- amorphous In-Ga-Zn oxide (In:Ga:Zn = 10:1:1), In atom (neighbours O at 2.07, 2.09, 2.21 and 2.37 Å; H at 1.78 Å; nearest metal Zn at 3.15 Å; 1.78 Å from the defect) at an O vacancy holding two H (charge 0; as two H on metals; the missing O was bonded to 3 In and 1 Zn; nearest metals In at 2.1 Å, In at 2.2 Å, Zn at 2.3 Å, In at 3.1 Å and In at 3.2 Å): HSE06 on r²SCAN geometries (remark: such values missed their lab check, which had only other elements; a learned potential made the glass) ¹¹⁵In NMR quadrupolar coupling parameter C_Q 249 MHz, asymmetry ηQ of the quadrupole coupling tensor 0.32
- a-In–Ga–Zn–O with cation ratio In:Ga:Zn = 2:1:1, In atom (bonded to 6 O; 3.69 Å from the defect) at an O vacancy holding one H (charge -1; as H on metal; the missing O was bonded to 1 In, 1 Ga and 2 Zn; nearest metals In at 1.8 Å, Zn at 2.0 Å, Zn at 2.3 Å, Ga at 2.7 Å and Ga at 3.5 Å): DFT (r2SCAN) (remark: such values missed their lab check, which had only other elements; a learned potential made the glass; it may ionize in a larger cell; metals trap two of the electrons, and in HSE06 such forms are almost never as stable as charge +1) ¹¹⁵In NMR quadrupolar coupling parameter C_Q -332 MHz, asymmetry ηQ of the quadrupole coupling tensor 0.66
- amorphous InGaZnO4 of low density (5.53 g/cm³), In atom (bonded to 5 O; 3.83 Å from the defect) at an O vacancy holding two H (charge 0; as two H on metals; the missing O was bonded to 1 Ga and 2 Zn; nearest metals Zn at 1.7 Å, Ga at 2.2 Å, Zn at 2.6 Å, Zn at 3.3 Å and Ga at 3.7 Å): LAK on r²SCAN geometries (remark: such values missed their lab check, which had only other elements; a learned potential made the glass; includes a lasting rearrangement of the glass) ¹¹⁵In NMR quadrupolar coupling parameter C_Q 177 MHz
- a-In–Ga–Zn–O with cation ratio In:Ga:Zn = 4:2:3, In atom (bonded to 5 O at 2.02 to 2.23 Å), pristine structure from quench run 5: DFT (r2SCAN) (remark: such values missed their lab check, which had only other elements; a learned potential made the glass) ¹¹⁵In NMR quadrupolar coupling parameter C_Q -239 MHz, asymmetry ηQ of the quadrupole coupling tensor 0.82
- amorphous In-Ga-Zn oxide (In:Ga:Zn = 5:1:6), In atom (bonded to 6 O; 2.97 Å from the defect) at an O vacancy holding two H (charge +2; as one H on metal and a hydroxyl; the missing O was bonded to 3 In; nearest metals In at 2.0 Å, In at 2.3 Å, In at 2.6 Å, In at 2.9 Å and In at 3.3 Å): DFT (r2SCAN) (remark: such values missed their lab check, which had only other elements; a learned potential made the glass) ¹¹⁵In NMR quadrupolar coupling parameter C_Q 133 MHz, asymmetry ηQ of the quadrupole coupling tensor 0.56
- indium gallium oxide (amorphous, 1 In per 1 Ga), In atom (bonded to 5 O; 2.61 Å from the defect) at interstitial H (charge -1; as a hydroxyl; nearest metals Ga at 2.4 Å, In at 2.6 Å, Ga at 2.9 Å, Ga at 3.0 Å and Ga at 3.1 Å): DFT (r2SCAN) (remark: such values missed their lab check, which had only other elements; a learned potential made the glass; metals trap two of the electrons, and in HSE06 such forms are almost never as stable as charge +1; includes a lasting rearrangement of the glass) ¹¹⁵In NMR quadrupolar coupling parameter C_Q -206 MHz, asymmetry ηQ of the quadrupole coupling tensor 0.85
- a-In–Ga–Zn–O with cation ratio In:Ga:Zn = 5:1:3, In atom (bonded to 6 O at 2.13 to 2.47 Å), pristine structure from quench run 4: r²SCAN with semicore states (remark: such values missed their lab check, which had only other elements; a learned potential made the glass) ¹¹⁵In NMR quadrupolar coupling parameter C_Q 246 MHz
- a-In–Ga–Zn–O with cation ratio In:Ga:Zn = 4:1:1, In atom (bonded to 5 O; 3.33 Å from the defect) at interstitial H (charge +1; as a hydroxyl; nearest metals Ga at 2.4 Å, In at 2.7 Å, In at 2.7 Å, Ga at 2.9 Å and Ga at 3.1 Å): LAK on r²SCAN geometries (remark: such values missed their lab check, which had only other elements; a learned potential made the glass) ¹¹⁵In NMR quadrupolar coupling parameter C_Q -158 MHz
- a-In–Ga–Zn–O with cation ratio In:Ga:Zn = 1:1:2, In atom (with a share of the trapped electrons; neighbours O at 2.10, 2.10, 2.12 and 2.13 Å; nearest metal In at 2.93 Å; 2.44 Å from the defect) at an O vacancy (charge 0; the missing O was bonded to 2 In and 1 Ga; nearest metals In at 2.0 Å, In at 2.4 Å, Ga at 2.6 Å, Zn at 3.1 Å and In at 3.8 Å): LAK on r²SCAN geometries (remark: such values missed their lab check, which had only other elements; a learned potential made the glass) ¹¹⁵In NMR quadrupolar coupling parameter C_Q 94 MHz, asymmetry ηQ of the quadrupole coupling tensor 0.25
- amorphous In-Ga-Zn oxide (In:Ga:Zn = 2:2:1), In atom (bonded to 6 O at 2.06 to 2.39 Å), defect-free, quenched sample 4: r²SCAN with semicore states (remark: such values missed their lab check, which had only other elements; a learned potential made the glass) ¹¹⁵In NMR quadrupolar coupling parameter C_Q 286 MHz
- amorphous In-Zn oxide (In:Zn = 1:1), In atom (bonded to 6 O; 3.81 Å from the defect) at interstitial H (charge -1; as a hydroxyl; nearest metals In at 2.6 Å, In at 2.6 Å, Zn at 2.7 Å, In at 2.7 Å and In at 2.9 Å): HSE06 on r²SCAN geometries (remark: such values missed their lab check, which had only other elements; a learned potential made the glass; it may ionize in a larger cell; metals trap two of the electrons, and in HSE06 such forms are almost never as stable as charge +1) ¹¹⁵In NMR quadrupolar coupling parameter C_Q 138 MHz
- amorphous In-Ga-Zn oxide (In:Ga:Zn = 3:1:1), In atom (bonded to 5 O; 3.15 Å from the defect) at interstitial H (charge -1; as a hydroxyl; nearest metals In at 2.5 Å, Zn at 2.7 Å, In at 2.7 Å, In at 2.8 Å and In at 3.1 Å): LAK on r²SCAN geometries (remark: such values missed their lab check, which had only other elements; a learned potential made the glass; it may ionize in a larger cell; metals trap two of the electrons, and in HSE06 such forms are almost never as stable as charge +1; includes a lasting rearrangement of the glass) ¹¹⁵In NMR quadrupolar coupling parameter C_Q 195 MHz
- a-In2O3, In atom (bonded to 5 O; 3.99 Å from the defect) (the higher in coupling of 2 such) at an O vacancy (charge 0; the missing O was bonded to 4 In; nearest metals In at 2.0 Å, In at 2.0 Å, In at 2.4 Å, In at 2.7 Å and In at 4.0 Å): LAK on r²SCAN geometries (remark: such values missed their lab check, which had only other elements; a learned potential made the glass; it may ionize in a larger cell; the sign means little, as η is near 1) ¹¹⁵In NMR quadrupolar coupling parameter C_Q -159 MHz
- indium zinc oxide (amorphous, 1 In per 5 Zn), In atom (bonded to 5 O; 3.38 Å from the defect) at interstitial H (charge -1; as a hydroxyl; nearest metals Zn at 2.4 Å, Zn at 2.4 Å, Zn at 2.6 Å, Zn at 2.8 Å and Zn at 2.9 Å): HSE06 on r²SCAN geometries (remark: such values missed their lab check, which had only other elements; a learned potential made the glass; it may ionize in a larger cell; metals trap two of the electrons, and in HSE06 such forms are almost never as stable as charge +1; includes a lasting rearrangement of the glass; the sign means little, as η is near 1) ¹¹⁵In NMR quadrupolar coupling parameter C_Q 260 MHz
- a-In–Ga–Zn–O with cation ratio In:Ga:Zn = 1:2:1, In atom (bonded to 5 O and 1 H; to 5 O without the defect; 1.90 Å from the defect) at interstitial H (charge -1; as H on metal; nearest metals Zn at 1.8 Å, In at 1.9 Å, Zn at 2.8 Å, Ga at 3.0 Å and Zn at 3.2 Å): HSE06 on r²SCAN geometries (remark: such values missed their lab check, which had only other elements; a learned potential made the glass; usually not the lowest form at this charge; includes a lasting rearrangement of the glass) ¹¹⁵In NMR quadrupolar coupling parameter C_Q -211 MHz
- amorphous In-Ga-Zn oxide (In:Ga:Zn = 3:1:2), In atom (bonded to 6 O; 3.43 Å from the defect) at interstitial H (charge -1; as H on metal; nearest metals Ga at 1.8 Å, In at 1.8 Å, Zn at 2.9 Å, In at 3.0 Å and In at 3.3 Å): HSE06 on r²SCAN geometries (remark: such values missed their lab check, which had only other elements; a learned potential made the glass; usually not the lowest form at this charge) ¹¹⁵In NMR quadrupolar coupling parameter C_Q -133 MHz
- indium zinc oxide (amorphous, 5 In per 1 Zn), In atom (bonded to 6 O at 2.06 to 2.33 Å), pristine structure from quench run 2: HSE06 on r²SCAN geometries (remark: such values missed their lab check, which had only other elements; a learned potential made the glass) ¹¹⁵In NMR quadrupolar coupling parameter C_Q 232 MHz
- indium zinc oxide (amorphous, 1 In per 3 Zn), In atom (bonded to 5 O and 1 H; to 5 O without the defect; 2.20 Å from the defect) at interstitial H (charge -1; as H on metal; nearest metals Zn at 1.6 Å, Zn at 1.8 Å, In at 2.2 Å, Zn at 2.6 Å and Zn at 3.4 Å): DFT (r2SCAN) (remark: such values missed their lab check, which had only other elements; a learned potential made the glass; usually not the lowest form at this charge; includes a lasting rearrangement of the glass; the sign means little, as η is near 1) ¹¹⁵In NMR quadrupolar coupling parameter C_Q 159 MHz, asymmetry ηQ of the quadrupole coupling tensor 0.97
- amorphous In-Ga oxide (In:Ga = 1:2), In atom (bonded to 5 O; 2.76 Å from the defect) at an O vacancy (charge 0; the missing O was bonded to 2 In and 2 Ga; nearest metals Ga at 1.8 Å, In at 1.8 Å, Ga at 2.2 Å, In at 2.8 Å and Ga at 3.5 Å): LAK on r²SCAN geometries (remark: such values missed their lab check, which had only other elements; a learned potential made the glass; includes a lasting rearrangement of the glass) ¹¹⁵In NMR quadrupolar coupling parameter C_Q 459 MHz
- a-In–Ga–Zn–O with cation ratio In:Ga:Zn = 2:1:2, In atom (bonded to 5 O; to 6 O without the defect; 2.50 Å from the defect) at an O vacancy holding one H (charge +1; as H on metal; the missing O was bonded to 3 In and 1 Ga; nearest metals Ga at 1.9 Å, In at 2.2 Å, In at 2.4 Å, In at 2.5 Å and Ga at 3.4 Å): LAK on r²SCAN geometries (remark: such values missed their lab check, which had only other elements; a learned potential made the glass) ¹¹⁵In NMR quadrupolar coupling parameter C_Q -188 MHz
- indium gallium oxide (amorphous, 3 In per 1 Ga), In atom (with a share of the trapped electrons; neighbours O at 2.10, 2.14 and 2.19 Å; nearest metal Ga at 2.64 Å; 2.02 Å from the defect) at an O vacancy (charge 0; the missing O was bonded to 1 In and 2 Ga; nearest metals Ga at 2.0 Å, In at 2.0 Å, Ga at 2.7 Å, Ga at 3.2 Å and In at 3.5 Å): HSE06 on r²SCAN geometries (remark: such values missed their lab check, which had only other elements; a learned potential made the glass) ¹¹⁵In NMR quadrupolar coupling parameter C_Q -421 MHz, asymmetry ηQ of the quadrupole coupling tensor 0.21
- indium gallium oxide (amorphous, 1 In per 5 Ga), In atom (bonded to 6 O; 3.51 Å from the defect) at an O vacancy holding one H (charge -1; as H on metal; the missing O was bonded to 1 In and 3 Ga; nearest metals Ga at 1.5 Å, Ga at 2.1 Å, Ga at 2.1 Å, In at 2.3 Å and In at 3.5 Å): LAK on r²SCAN geometries (remark: such values missed their lab check, which had only other elements; a learned potential made the glass; metals trap two of the electrons, and in HSE06 such forms are almost never as stable as charge +1; the sign means little, as η is near 1) ¹¹⁵In NMR quadrupolar coupling parameter C_Q -147 MHz